Task: estimate the r2SCAN, against HSE06's band edges result for H_i in spinel cadmium aluminum sulfide.
Answer: donor level of interstitial hydrogen below the conduction-band minimum 1.12 eV and depth of the defect's deepest level from the nearer band edge 1.12 eV